When Ni(111) substrate under thermal ALD of Ni (Ni(dmap)2 dose, then SiH(CH3)3) (doses: 10 Pa for 2 s then 100 Pa for 10 s, with 5 s purges, dmap: 1-dimethylamino-2-propoxide) is calculated with a mean-field microkinetic model on optB88-vdW//rev-vdW-DF2 (worse than guessing on published processes) (remark: this model missed its lab check; the model has no sink for the precursor's carbon, so any that stays limits growth; unlimited, CVD-like growth from an endless supply of gas, with solid C favoured; the precursor alone deposits more if its residues can form a compound), the net areal density of Ni atoms added per cycle at 300 °C is 0.20 atoms/nm².

When thermal ALD of NiSi on Ni/Si-terminated NiSi(010) (axes b < a < c) from Ni(iPr-amd)2, then SiH4 (doses: 10 Pa for 2 s then 100 Pa for 10 s, with 5 s purges, iPr-amd: N,N'-diisopropylacetamidinate) is calculated with a mean-field microkinetic model on r2SCAN+rVV10//rev-vdW-DF2 (worse than guessing on published processes) (remark: this model missed its lab check; growth from the precursor alone may be false; the precursor already loosens a ligand as it lands; the model has no sink for the precursor's carbon, so any that stays limits growth; saturation is unsure, as dense layers rebuild the surface; no growth of NiSi, with solid SiC favoured; that may be false, as this functional puts deposition too far uphill), the net areal density of Ni atoms added per cycle at 200 °C is 0.00 atoms/nm² and the net areal density of Si atoms added per cycle at 200 °C is 0.00 atoms/nm².

We ran a mean-field microkinetic model on RPBE//rev-vdW-DF2 (worse than guessing on published processes) on the Ni(CO)4/Al(N(CH3)2)3/H2 thermal ALD process for NiAl on Al/Ni-terminated NiAl(110) (doses: 10 Pa for 2 s then 100 Pa for 10 s then 100 Pa for 10 s, with 5 s purges) (remark: this model missed its lab check; growth from the precursor alone may be false; the model has no sink for the precursor's carbon, so any that stays limits growth; unlimited, CVD-like growth from an endless supply of gas, off the film's composition, with solid C favoured) and found that its net areal density of Ni atoms added per cycle at 100 °C is 52 atoms/nm², its net areal density of Ni atoms added per cycle at 200 °C is 4600 atoms/nm², its net areal density of Al atoms added per cycle at 300 °C is 0.11 atoms/nm² and its net areal density of Ni atoms added per cycle at 300 °C is 6400 atoms/nm².